DFT results

compound, system, functional, remark, result
aqueous-phase Ti–N bond scission by F⁻ in the model cluster TiF3-NH2 for the oxidised surface of titanium nitride, "3 further explicit waters, etchant at 1 mol/L, a path on which the metal first binds the new group", r2SCAN-D4/SMD//B3LYP-D4, "this method missed its lab check; the metal has fewer neighbors than in many solids, so may react far more easily than its film; the metal may hold too few waters; ωB97M-V's barriers on metals are below measured ones", activation free energy at 25 °C (largest rise from the reactants or any earlier minimum) 38.7 kJ mol⁻¹; per-bond log10 TST rate (rate in s⁻¹) for 1 M etchant at T = 25 °C 6.0
the aqueous cleavage of the In-O bond of In(OH)2(H2O)-OSi(OH)3 (a cluster model of a silicate of In) by OH⁻, "3 further explicit waters, etchant at 1 mol/L, hydrolysis", ωB97M-V/C-PCM//B3LYP-D4, "this method missed its lab check; the change with temperature is unreliable; the metal has fewer neighbors than in many solids, so may react far more easily than its film; the metal may hold too few waters; ωB97M-V's barriers on metals are below measured ones; forms with a further bridge, which can be much lower, were left out", per-bond log10 TST rate (rate in s⁻¹) for 1 M etchant at T = 80 °C 9.1
a-Al2O3 (7.2 OH/nm²), "surface Al atom (bonded to 5 O, and to N of the adsorbate; 1.9 Å below the adsorbate-free surface's top heavy atom) beside intact adsorbed benzotriazole, coverage 0.90 per nm²", r2SCAN ΔSCF on r2SCAN+rVV10 geometries, "its lab check passed, but had no case like this; one small patch, and a learned potential made the glass; the surface is metastable, as it has a lower form", Al 2p3/2 core-level shift with respect to the substrate line 0.53 eV; initial-state contribution to the Al 2p3/2 core-level shift relative to the substrate peak 0.52 eV; final-state contribution to the Al 2p3/2 core-level shift relative to the substrate peak 0.01 eV
"HF/Y2O3(111) (bixbyite phase, coverage 4.6 nm⁻², clean starting surface)", 1.94 nm² cell, RPBE//r2SCAN+rVV10, "a rebuilt layer, which a real surface needn't reach", "vacuum potential energy step change from the unmodified surface, relative to the deep-slab potential -1.25 eV"
amorphous In-Zn oxide (In:Zn = 1:1), "O atom (bonded to 3 In and 1 Zn; 3.67 Å from the defect) at interstitial H (charge +1; as a hydroxyl; nearest metals Zn at 2.5 Å, Zn at 2.6 Å, Zn at 2.6 Å, Zn at 2.7 Å and Zn at 2.7 Å)", HSE06 on r2SCAN geometries, such values missed their lab check; a learned potential made the glass; the structure isn't a minimum in HSE06; includes a lasting rearrangement of the glass, ¹⁷O NMR quadrupolar coupling parameter C_Q 3.46 MHz
gas-phase ion-pair formation e⁻ + Se(NMe2)(OH) → Se(NMe2)⁺ + OH⁻ + e⁻, -, ωB97M-V//ωB97X-D3(BJ), not checked against measurements, thermodynamic energy threshold E_thr at 0 K 8.62 eV
one Ru atom on a free-standing trigonal-prismatic (1H) NbS2 monolayer missing one S atom from its upper face, -, RPBE on rev-vdW-DF2 geometries, "not checked against measurements; a trap on the path costs more to leave; from below, a trap on the path costs more to leave", "penetration barrier from above, relative to the landing site 1.77 eV; Eb(bottom→top) through the sheet, referenced to the landing site 1.53 eV"
α-cristobalite SiO2(101) with 4.9 single silanols per nm², "reaction O-[C3H9Si]* + MoO2Cl2 → O-MoOCl2(O[C3H9Si])* at a full inhibitor layer of (dimethylamino)trimethylsilane (bound by SiMe3(NMe2) + H* → SiC3H9* + C2H7N; 2.5 per nm²), less one molecule per cell,, 1.63 nm² cell, gas at 10 Pa", transition-state theory on ωB97M-V//r2SCAN+rVV10, "not checked against measurements; the product can fall back, so it assumes a further step that takes 1 s; with estimated vibrations", "common logarithm of the net per-site reaction rate in s⁻¹ at 250 °C, competition from other reactions ignored -15.4; common logarithm of the net per-site reaction rate in s⁻¹ at 400 °C, competition from other reactions ignored -12.2; common logarithm of the net per-site reaction rate in s⁻¹ at 550 °C, competition from other reactions ignored -11.5"
the reaction CH3N(CH)CHCHN(CH2)CH2* → CH3N(C)CHCHN(CH2)CH2* + H* on Ni-terminated δ-Ni2Si(100) (axes b < a < c), -, rev-vdW-DF2, this method missed its lab check, Ea from the adsorbed reactant 0.90 eV
(21-34) twinning boundary in Ru (hcp), -, r2SCAN + Landauer transport, this method missed its lab check, area-normalized resistance 0.632 fΩ m²; R̄ 52.1 %; conductance per area from the Landauer formula 0.8238 ×10¹⁵ S/m²
"aqueous conversion of [Ag(C2H4NO2)(H2O)3] (distorted seesaw, singlet, ligand bound by 1 amine N) to [Ag(C2H4NO2)(H2O)2] (T-shaped, singlet, ligand bound by 1 amine N)", "balanced by liquid water; ligand, in any protonation state: glycinate", LC-ωPBE-D3(BJ)/SMD//B3LYP-D4 with no outer waters, not checked against measurements, ΔG°(25 °C) -4.4 kJ mol⁻¹
Si4O5N2 with an amorphous structure, "one Kr atom, at one cell's bottleneck, in a ring of 8 Si, 3 N and 5 O atoms, centred 1.86 Å from the nearest atom of the undisturbed glass, closest contact Kr to O 2.57 Å", r2SCAN on r2SCAN+rVV10 geometries, not checked against measurements; a learned potential made the glass, "ETS − E_gas for permeation (TS: highest point of the easiest path through the glass, gas: free-gas reference state) 2.21 eV; activation energy for diffusion, from the most stable site to the top of the easiest path through the glass 1.86 eV"